Calculations on Ni5Al2 in Cccm with r2SCAN yield a mean Bader atomic volume of nickel of 13.7 Å^3 and a mean Bader atomic volume of aluminum of 5.8 Å^3.
With r2SCAN, we obtain for SmZn2Al2 in I4/mmm, tetragonal an optical reflectivity R at 450 nm of 59 %, an optical reflectivity R at 550 nm of 55 %, an optical reflectivity R at 633 nm of 57 % and an optical reflectivity R at 650 nm of 57 %.
Calculations on Ni5Sb in Cmme with r2SCAN yield a Ni–Ni nearest-neighbor distance of 2.43 Å and a nearest-neighbour Ni–Sb distance of 2.56 Å.
Calculations on SrCl2F8 in I422, tetragonal with r2SCAN yield an energy offset between the first and second valence bands of 0.00 eV.
Calculations on Sc3CoAs2 in Pnma, orthorhombic with r2SCAN yield a volume of 18.1 A^3/atom.
Calculations on HgBeTe2 in Cm with r2SCAN+rVV10 yield a computed bandgap of 1.14 eV.
With r2SCAN, we obtain for Sr8Ga2Ge in C2/m, monoclinic a site-resolved magnetic moment (Ga) of -0.07 μB and a site-resolved magnetic moment (Ge) of -0.11 μB.
Calculations on CsPdH2 in Cmcm, orthorhombic with r2SCAN yield a λ_dip (reflectance) of 630 nm and a reflectivity at the dip of 12 %.
Calculations on KBa2IrO4 in I4/mmm, tetragonal with r2SCAN yield an n-type DOS effective mass of 11 m_0, an effective density of states for electrons at T = 300 K of 9.3e+20 cm⁻³, a gap to the next-higher conduction band in the same spin channel of 0.09 eV, a mh of 7.4 m_0, a hole DOS mass mdh of 5.5 m_0 and an effective density of states in the valence band at 300 K of 3.2e+20 cm⁻³.
With r2SCAN+rVV10, we obtain for La2Tc2Br in P63/mmc a λ_dip (reflectance) of 480 nm and a reflectivity at the dip of 37 %.
With HSE06, we obtain for Na3Tl3CrO8 in R-3m, rhombohedral a computed direct gap Eg^dir of 1.69 eV and a bandgap calculated with spin–orbit coupling (SOC) of 1.69 eV.
With r2SCAN, we obtain for Li2NpCl6 in P4_2/mnm, tetragonal a computed bandgap of 1.74 eV.
Calculations on Sr2Sc4As3O2 in I4/mmm, tetragonal with r2SCAN yield a number of electrons in occupied 3d states per Sc atom of 1.7, a Sc 3d-band center vs. EF (occupied states) of -3.09 eV, a number of electrons in occupied 4s states per As atom of 1.6, an As 4s-band center vs. EF (occupied states) of -11.60 eV, a number of electrons in occupied 4p states per As atom of 4.4 and an As 4p-band center vs. EF (occupied states) of -3.51 eV.
With HSE06, we obtain for Ca2YBiO6 in R3, rhombohedral a computed bandgap of 3.81 eV.
With r2SCAN, we obtain for La6Ru2Ga in C2/m, monoclinic an interband contribution to ε2 at 0.5 eV of 93, an interband contribution to ε2 at 0.75 eV of 49, an interband contribution to ε2 at 1 eV of 35, an interband contribution to ε2 at 1.25 eV of 27, an interband contribution to ε2 at 1.5 eV of 26 and an interband contribution to ε2 at 2 eV of 25.
Calculations on MoPt2Cu in P4/mmm, tetragonal with r2SCAN yield a mean Bader atomic volume of molybdenum of 12.5 Å^3, a mean Bader atomic volume of platinum of 17.0 Å^3 and a mean Bader atomic volume of copper of 10.6 Å^3.